Simulation summary

With r²SCAN+U+rVV10, we obtain for MoO(PO₄) [P4/n, no. 85] (at 300 K) a κ_lat of 11 W/(m·K), a kL (no isotope scattering) of 11 W/(m·K), a κph with boundary scattering for 100 nm grains of 6.6 W/(m·K), a thermal diffusivity of the lattice of 4.5 mm²/s, a volumetric heat capacity at constant volume of 2.37 MJ/(m³ K) and an anharmonic phonon linewidth as a percentage of phonon frequency (weighted by heat capacity) of 1.0.

With DFT-r2SCAN, we obtain for Sr₃Al₃Ge₂SbO₁₄ [P321, no. 150] (at 600 K) a κ_lat of 1.5 W/(m·K), a kL (no isotope scattering) of 1.5 W/(m·K), a κph with boundary scattering for 100 nm grains of 1.5 W/(m·K), a thermal diffusivity of the lattice of 0.54 mm²/s, a volumetric heat capacity at constant volume of 2.86 MJ/(m³ K) and an anharmonic phonon linewidth as a percentage of phonon frequency (weighted by heat capacity) of 4.9.

With DFT-r2SCAN, we obtain for BiCd₂SbO₆ [R3, no. 146] (at 300 K) a κL,a of 2.9 W/(m·K), a phonon thermal conductivity along b of 2.9 W/(m·K) and a lattice thermal conductivity along the c axis of 2.2 W/(m·K).

Calculations on Ruddlesden-Popper SrSm₂Al₂O₇ (at 600 K) with DFT-r2SCAN yield a κ_lat of 4.0 W/(m·K), a kL (no isotope scattering) of 4.0 W/(m·K), a κph with boundary scattering for 100 nm grains of 3.4 W/(m·K), a thermal diffusivity of the lattice of 1.2 mm²/s, a volumetric heat capacity at constant volume of 3.35 MJ/(m³ K) and an anharmonic phonon linewidth as a percentage of phonon frequency (weighted by heat capacity) of 6.1.

With DFT-r2SCAN, we obtain for pseudobrookite Sc₂TiO₅ (at 300 K) a κL,a of 9.3 W/(m·K), a phonon thermal conductivity along b of 8.1 W/(m·K) and a lattice thermal conductivity along the c axis of 9.6 W/(m·K).

With r²SCAN+rVV10, we obtain for La₂GeI₂ [P3̄m1, no. 164] (at 300 K) a κL,a of 4.7 W/(m·K), a phonon thermal conductivity along b of 4.7 W/(m·K) and a lattice thermal conductivity along the c axis of 0.76 W/(m·K).

Calculations on BaMg₂P₂ [P3̄m1, no. 164] (at 300 K) with r²SCAN+rVV10 yield a κL,a of 7.5 W/(m·K), a phonon thermal conductivity along b of 7.5 W/(m·K) and a lattice thermal conductivity along the c axis of 5.6 W/(m·K).

With DFT-r2SCAN, we obtain for ordered Ba₁.₅Ca₀.₅Sn [Ibam, no. 72] (at 600 K) a κL,a of 0.44 W/(m·K), a phonon thermal conductivity along b of 0.50 W/(m·K) and a lattice thermal conductivity along the c axis of 0.59 W/(m·K).